Calculations on tetragonal CuN₂P [I4̄2d] with LDA yield a calculated largest energy gap near the Fermi level of 1.864 eV and a calculated energy of the lowest unoccupied state relative to the highest occupied state of 1.864 eV.
Calculations on the (110) tetragonal Mo₃Ta₅ surface [P4/mmm] (9.1 Å thick film) with MACE-MPA-0 (machine-learned potential) yield a surface energy of 2.6 J/m2.
Calculations on SrPb2O2Cl2 [C2/m] with TASK yield a directional harmonic mean hole mass ⟨1/mh*⟩⁻¹ of 2.864 m₀.
With r²SCAN, we obtain for a neutral vacant Ba site (next to 1 Ag and 2 Au) in tetragonal AgAu₅Ba₈ [I4̄] (28 atoms/cell) a mean radial shift ⟨Δr⟩ of the defect's first neighbours (negative if inward) of 0.301 Å and a largest host-atom relaxation distance of 0.713 Å.
With SevenNet-0+D3(BJ) (machine-learned potential), we obtain for monoclinic Mg₆S₅Se [C2/m] (remark: without LO-TO splitting) a highest Γ-point phonon frequency of 320 cm^-1.
With HSE06, we obtain for Ag2Zn3Ga2 [C2/m] an average DOS within approximately ±0.2 eV of the Fermi level of 0.248 states/eV per atom.
With r²SCAN, we obtain for a Pd-for-Te substitution (6-fold site) in rhombohedral O₉Te₄ [R3̄] (site fraction 1/8) a calculated largest energy gap near the Fermi level of 1.668 eV and a calculated energy of the lowest unoccupied state relative to the highest occupied state of 0.000 eV.
Calculations on a Hf-for-Sb substitution in monoclinic F₂FeO₂Sb [C2/c] (site fraction 1/6) with r²SCAN (remark: doubtful) yield a net μ_spin per cell of 0.000 Bohr magnetons and a highest spin moment of any atom of 4.064 Bohr magnetons.